DFT results

- Ti6IrPt (Pm-3), 193Ir Mössbauer spectrum: r2SCAN meta-GGA Ir quadrupole splitting 0.08 mm/s, Ir-site Vzz 0.43 ×10²¹ V/m², asymmetry parameter η of the Ir EFG tensor 0.95